Simulation summary

At the LDA level, a SnSSe/HfSe2 van der Waals bilayer in AbC AbC stacking, upper SnSSe layer with S facing HfSe2, Se facing vacuum and Sn in between (sites lettered from the bottom, anions in capitals, strained to a common lattice) (remark: not checked against measurements; rough, as the gap is nearly or fully closed) shows a VBM relative to the vacuum level above of -5.480 eV and a conduction band minimum relative to the top vacuum level of -5.359 eV. At the r2SCAN+rVV10 level, the reaction Si-O + CH3OH → Si-OCH3 + H-O of one molecule with one Si-O bond in amorphous Si2N2O (at one 1.63 Å bond picked for a low transition state, with the attacked Si bonded to 3 O and 1 N, and the leaving O to 2 Si at an angle of 122° to the bond) (remark: not checked against measurements; a learned potential made the glass) shows an energy of the pre-reaction complex relative to the gas-phase molecule and the bare glass of -0.70 eV. According to CCSD(T)//ωB97X-D3(BJ), the reaction of WCl4F2 with HF to form WCl3F3 and HCl in the gas phase (remark: the same calculation in ωB97M-V missed its lab check on transition metals' reaction enthalpies) has a H(products) − H(reactants) at 298 K of -26.3 kJ mol⁻¹. According to PBE0-D3(BJ)//ωB97X-D3(BJ), the gas-phase abstraction Ru(dmbd)(CO)3 + F → Ru(CH3C(CH2)C(CH2)CH2)(CO)3 + HF (dmbd: 2,3-dimethylbutadiene) (remark: the same calculation in ωB97M-V missed its lab check on transition metals' reaction enthalpies) has a H(products) − H(reactants) at 298 K of -173.2 kJ mol⁻¹. At the RPBE-D3//r2SCAN+rVV10 level, MeOH adsorbed on bare monoclinic ZrO2(001) (coverage 0.93 per nm², reacted: split into CH3O (on Zr) and H (on O), 1 O-H bond opened) (remark: the surface is metastable, as it has a lower form; other products may be lower) shows an energy of reactive adsorption from the gas phase, negative for exothermic adsorption of -1.83 eV. According to r²SCAN, amorphous ZrB2 with one added Na atom (relaxed from the largest voids, mean over sites) (remark: a learned potential made the glass) has a Bader effective charge of Na at the easiest hop's saddle, positive for electron loss of 0.72 e, an atoms-in-molecules (AIM) volume of Na at the saddle of the easiest diffusion jump of 7.1 Å³, a local moment on the Na atom at the top of the lowest migration barrier of 0 μB and a Na nearest-neighbor distance in the transition state of the easiest hop of 2.29 Å. At the r²SCAN level, Ga-site Cr at an a-type TED in GaN (gallium nitride) [No. 186] (Burgers vector 1/3⟨11-20⟩, line along [0001], glide plane (1-100), core structure: 8 ring, one defect per 10.4 Å of line) (remark: this method missed its lab check in Si; the clean core has a lower form, which was corrected for) shows a dislocation binding energy for a Fermi level 0.5 eV above the valence band maximum, positive if attractive of 0.87 eV and a dislocation binding energy for a Fermi level 2.03 eV above the valence band maximum, positive if attractive of 1.50 eV. According to rev-vdW-DF2, SiH2Cl2 on Si-terminated MnP-type RhSi(011) (cell axes b < a < c) pre-covered with 12.6 Si/nm² (1.58 nm² cell) (remark: this method missed its lab check on clean surfaces; an adsorbed state may be short-lived; the search may have missed a lower arrangement of the layer) has a shift in adsorption energy vs. the clean surface (positive if weaker) of 0.05 eV. According to r²SCAN, an O atom (bonded to 2 In and 2 Zn; 3.50 Å from the defect) at interstitial H (charge -1; as a hydroxyl; nearest metals Zn at 2.5 Å, Zn at 2.6 Å, In at 2.7 Å, In at 2.8 Å and In at 3.1 Å) in a-In–Ga–Zn–O with cation ratio In:Ga:Zn = 1:3:6 (remark: such values missed their lab check; a learned potential made the glass; metals trap two of the electrons, and in HSE06 such forms are almost never as stable as charge +1) has a C_Q(¹⁷O) of -3.42 MHz and an asymmetry parameter η of the electric field gradient tensor of 0.80. According to r2SCAN on r2SCAN+rVV10 geometries, an N atom (in Cl4H3N2Si2; bonded to 2 H and N; donating an H bond to N) of the adsorbed product of the step N-Si(SiCl3)Cl2* + N2H4 → N-Si(SiCl3)Cl(NHNH2)* + HCl (earlier: Si2Cl6 binds at N-H and loses Cl as HCl; SiCl3 = trichlorosilyl) on (0001) surface of β-Si3N4 with NH2 and NH coverages of 6.0 and 6.0 nm⁻² (coverage 0.67 per nm²) (remark: the product may have lower forms) has a Bader atomic charge q(N) in the electronic ground state of -0.81 e, a q_Bader(N) with the core hole (hole charge included) of -0.92 e and an adsorbate Bader electron gain in the core-hole state (overstates charge transfer) of 0.13. At the r²SCAN level, V_O + N near the interface of a-HfO2 on a-InGaZn4O7 (1.0 Å into the amorphous HfO2 from interface 1) (remark: one site in one model; a metastable level in HSE06; a nearby site is lower; a lower state of another sort isn't counted; includes a wider rearrangement of the stack; the same calculation in HSE06 missed its lab check) shows a thermodynamic transition level ε(+4/+3) relative to the valence band maximum of amorphous InGaZn4O7 of 0.27 eV. At the HSE06 level, the sulfur-vacancy pair (S_O–Vac_O) in low quartz (SiO2) (charge -1, spin 1/2, about C1 symmetry, nucleus: O with 2 Si at 1.58 to 1.68 Å, 3.8 Å from the atom with the most spin) (remark: a lower, rearranged state exists) shows a N_p↑ − N_p↓ in the atom's PAW sphere of 0.033 electrons. According to RPBE//r2SCAN+rVV10, the reaction N(surface) + 2 H2O(g) → 2 O(surface) + NH3(g) + 1/2 H2(g) on initially bare ZrN(100), after replacing 1.2 N per nm² by 2 O each (0.84 nm² cell) (remark: not checked against measurements) has a coverage-averaged reaction energy, 0 → this coverage of -1.27 eV. At the ωB97M-V/SMD//B3LYP-D4 level, the aqueous cleavage of the Si-O bond of Si(OSiH3)3-OH (a cluster model of SiO2) by water (helped by acetic acid) (3 further explicit waters, etchant at 1 mol/L, associative path) (remark: this method missed its lab check) shows a Gibbs free energy barrier at 25 °C (largest rise from the reactants or any preceding minimum) of 73.0 kJ mol⁻¹, a log10 of the per-bond transition state theory rate in s⁻¹ at 25 °C in 1 M etchant of 0.0 and a decimal logarithm of the second-order Eyring rate coefficient per bond in dm³ mol⁻¹ s⁻¹ at 25 °C and infinite dilution of 0.0. According to r2SCAN molecular dynamics, the recoil ejection of HfBr from the surface of hydroxylated monoclinic HfO2(001), with 7.6 bridging OH per nm², then modified (OH replaced by Br: 5.7 per nm²) (kick along the outward normal to the group HfBr as a whole with ligands that it shared with its neighbours, which has 4 Hf-O, 1 Hf-Br and 1 Br-Hf bonds to the surface and whose Hf lies 2.67 Å below the highest atom, 1.06 nm² cell at 0 K, one trajectory after a recoil of 15.82 eV, the departing fragment being the kicked atoms with any ligands that hung on them, less any that have broken away) (remark: may be off, as the trajectory didn't conserve energy well) has a restoring (binding) force on the ejecting fragment at 167.8 fs of 1.21 eV/Å, a restoring (binding) force on the ejecting fragment at 214.3 fs of 1.43 eV/Å, a restoring (binding) force on the ejecting fragment at 274.3 fs of -1.13 eV/Å, a restoring (binding) force on the ejecting fragment at 332.8 fs of 2.38 eV/Å, a restoring (binding) force on the ejecting fragment at 424.3 fs of -3.04 eV/Å and a restoring (binding) force on the ejecting fragment at 487.3 fs of 2.42 eV/Å. According to r2SCAN ΔSCF, a Ga atom (neighbours O at 1.81, 1.81 and 1.84 Å; H at 1.57 Å; nearest metal Ga at 3.01 Å; 1.57 Å from the defect) at interstitial H (charge -1; as H on metal; nearest metals Ga at 1.6 Å, Ga at 1.8 Å, Zn at 2.8 Å, Ga at 3.1 Å and In at 3.2 Å) in amorphous In-Ga-Zn oxide (In:Ga:Zn = 1:4:1) (remark: not checked against measurements; a learned potential made the glass; usually not the lowest form at this charge; without the cell's charged background, about 0.2 eV higher per unit of positive charge) has a ΔE_B(Ga 2p) with respect to the pristine-film Ga average of -0.35 eV. According to HSE06, a near-interface V_Ga at SiO2/GaN(1-100) (0.6 Å into the GaN from interface 2, at a site bonded to 3 N + 1 O) (remark: one site in one model) has a total spin magnetic moment (q = -2) of 1 μB, a minimum O-N distance across the vacancy (q = -2) of 2.94 Å and a Hirshfeld spin on the main spin-bearing atom, N, q = -2 of 0.77 μB. According to DD-PBE0 on r2SCAN geometries, one Tl interstitial in FSG (SiOF) with 7% F (mean over cells' lowest sites) (remark: not checked against measurements; the glass is a bond-switching model; a charge between them is left out, as it didn't stay on the guest) has a (+3/+1) level relative to the valence band maximum of 0.88 eV. According to HSE06, hafnium-site tungsten (W_Hf) in HfZrO4 (hafnium zirconium oxide) [No. 7] (polar orthorhombic phase, Hf and Zr in alternate (001) planes, charge -1, spin 3/2, about C1 symmetry, nucleus: O with 1 Hf at 2.03 Å and 2 Zr at 2.03 to 2.14 Å, 2.8 Å from the atom with the most spin) (remark: the sign means little, as η is near 1) has an oxygen-17 quadrupole coupling constant (QCC) of 0.77 MHz and a η_Q of 0.99. According to r2SCAN+rVV10, a parallel bilayer of CdI2-type ZnBr2 on HfSe2 in AbC CaB stacking (sites lettered from the bottom, anions in capitals, strained to a common lattice) (remark: not checked against measurements) has a stacking energy relative to AbC AbC of 64.81 meV per unit cell, an interlayer distance between facing atomic planes of 3.814 Å and an electrostatic potential of the top vacuum region relative to the bottom one of 88.0 mV. At the PBEsol level, the (40-41) surface of Co [P63/mmc] (unreconstructed, terrace ending in a close pair of planes, vicinal to (10-10), second lowest-energy edge termination in PBEsol, whose least coordinated atom is Co with 6 neighbours) (remark: not checked against measurements) shows an E_vac − E_F of 4.62 eV. In the lab, Co (hcp, P63/mmc) shows a work function of 5 eV. According to RPBE on rescaled r2SCAN geometries, I trapped at a vacancy of Si in TiSi [Pnma] (I next to 7 Ti and 3 Si) (remark: not checked against measurements; the lowest interstitial has a host atom off its site, which may take a high barrier to reach; in the undisturbed crystal it would dissolve less, bind to vacancies much more strongly and perhaps move faster; the small cell strains the interstitial, raising its energy) has an interstitial I–vacancy binding energy without zero-point correction (positive = attractive) of 6.02 eV and a vacancy trap binding energy for the iodine interstitial (attraction positive, r2SCAN ZPVE included) of 6.02 eV. According to ωB97M-V//ωB97X-D3(BJ), the gas-phase dissociation SbH(NEtMe)2⁻ → SbH(NEtMe) + NEtMe⁻ (remark: not checked against measurements; the ion is at best metastable) has an energy change on dissociation at 0 K of 1.55 eV. According to binary-encounter-Bethe (BEB) theory on G0W0 levels//ωB97X-D3(BJ), gaseous RuMe (name: methylruthenium) (remark: not checked against measurements) has a total electron impact ionisation cross-section at 50 eV of 11.4 Å², a total electron impact ionisation cross-section at 70 eV of 11.7 Å², a total electron impact ionisation cross-section at 100 eV of 11.1 Å², a total electron impact ionisation cross-section at 200 eV of 8.72 Å², a total electron impact ionisation cross-section at 500 eV of 5.10 Å² and a total electron impact ionisation cross-section at 1000 eV of 3.09 Å².